Computed values

formula  symmetry  case  method  remark  result
Ba$_{2}$AgCd$_{4}$Al$_{3}$  P$\bar{4}$m2  -  LDA  -  density of states within about 0.2 eV of the Fermi energy 0.506 states/eV per atom
MnCoPd$_{2}$Ni$_{2}$  P2/m  -1.5% uniaxial strain along [010]  HSE06  doubtful: the cell isn't fully relaxed  density of states within about 0.2 eV of the Fermi energy 0.311 states/eV per atom; DOS spin polarization near E$_{F}$ -38.82 %; largest on-site spin moment 4.148 μ_B; E$_{strained}$ − E$_{unstrained}$ 31.51 meV per atom; stress along the uniaxial loading direction (positive for tension) -2.712 GPa
BaZnPb$_{2}$  I4/mmm  +1.5% uniaxial strain along [110]  SOGGA11  -  density of states within about 0.2 eV of the Fermi energy 0.489 states/eV per atom; E$_{strained}$ − E$_{unstrained}$ 0.452 meV per atom; stress along the uniaxial loading direction (positive for tension) 0.517 GPa
BaAg2MnSe4  I222  on the lattice of BaAg2MnS4  MS1  -  density of states within about 0.2 eV of the Fermi energy 0.278 states/eV per atom; DOS spin polarization near E$_{F}$ 56.23 %; largest on-site spin moment 3.379 μ_B
Nb2SiC  P63/mmc  on the lattice of Nb2AlC  rSCAN  -  density of states within about 0.2 eV of the Fermi energy 0.542 states/eV per atom
Fe$_{3}$SnGe  R$\bar{3}$m  spins parallel  PBEsol  -  density of states within about 0.2 eV of the Fermi energy 0.593 states/eV per atom; DOS spin polarization near E$_{F}$ 1.99 %; largest on-site spin moment 1.948 μ_B
GeNbF$_{6}$  Fm$\bar{3}$m  -  PBEsol  doubtful: the average over energy may be far from the value at the Fermi level itself, and can even change the other way  density of states within about 0.2 eV of the Fermi energy 1.746 states/eV per atom
NpRh$_{2}$Si$_{2}$  I4/mmm  -  PBEsol  -  density of states within about 0.2 eV of the Fermi energy 1.903 states/eV per atom; DOS spin polarization near E$_{F}$ 73.05 %; largest on-site spin moment 3.426 μ_B
YMnPtP$_{2}$  I$\bar{4}$m2  -  r2SCAN  -  density of states within about 0.2 eV of the Fermi energy 0.446 states/eV per atom
Hg$_{2}$InBi$_{5}$  Cm  -  HSE06  -  density of states within about 0.2 eV of the Fermi energy 0.405 states/eV per atom
Ag$_{2}$CaSnO$_{4}$  P2/m  -  PBEsol  -  density of states within about 0.2 eV of the Fermi energy 0.312 states/eV per atom
HfZrNbSb  I4/mmm  on the lattice of ZrTiNbSb  WC  -  density of states within about 0.2 eV of the Fermi energy 0.597 states/eV per atom